CsRbAu2Hg2 (space group P-3m1)
functional: r²SCAN
real permittivity ε′ at 633 nm: 7.2
absorptive part ε2 of the complex permittivity for 633 nm light: 2.2

CuZnAl (space group P21/m)
functional: r²SCAN
wavelength of the reflectance dip: 740 nm
reflectivity at the bottom of the spectral dip: 68 %

A-site-ordered perovskite SrCu3Ti4O12
functional: r2SCAN with spin–orbit coupling
orbital moment μL of Cu for spins parallel to the a axis: 0.044 Bohr magnetons

C4H10BrNO (space group P2_1/c)
functional: r2SCAN with spin–orbit coupling
energy separation of the spin-split valence bands: 0.00 meV
valence-band spin-splitting coefficient α: 0.00 eV Å
spin-splitting energy ΔE (CB): 0.00 meV
spin-splitting parameter α of the conduction band: 0.00 eV Å

C4H2O4N2 (space group P2_1/c)
functional: r2SCAN+rVV10
avg. Bader vol. (C): 4.7 Å3
avg. Bader vol. (H): 2.3 Å3
avg. Bader vol. (O): 15.9 Å3
avg. Bader vol. (N): 13.1 Å3

C16H12 (space group P21/c)
functional: r2SCAN+rVV10
energy above the convex hull: 252 meV/atom
cohesive energy Ec: 5.29 eV/atom
mass density: 1.30 g cm⁻³

Ta4Mo3Pt (space group Pmmm)
functional: r²SCAN
400–700 nm absorption cross section per volume of a sphere in water in the small-particle limit: 11 μm²/μm³
700–1350 nm absorption cross section per volume of a sphere in water in the small-particle limit: 3.2 μm²/μm³

Ca2FeCrO5 (space group Pnma)
functional: r2SCAN+U shifted to the HSE06 gap
energy at which direct absorption first reaches 1 per micrometre: 3.49 eV
calculated E_onset − Eg: 0.50 eV
energy at which direct absorption first reaches 10 per micrometre: 3.80 eV
absorption coefficient at 589 nm from direct transitions: 0.00 per μm
ideal solar cell efficiency η (thickness L = 0.5 μm, direct absorption): 1.6 %